According to r²SCAN, La2AuO4 [Cmce, orthorhombic] has a field gradient Vzz (La) of 7.25 ×10²¹ V/m², a field gradient's asymmetry (La) of 0.91, a quadrupole coupling size (La) of 36.1 MHz and a highest NQR line (La) of 7.05 MHz. At the HSE06 level, LiTlS [P4/nmm, tetragonal] shows a computed least direct gap of 1.98 eV, a computed band gap with spin-orbit coupling of 1.37 eV and a computed least direct gap with spin-orbit coupling of 1.89 eV.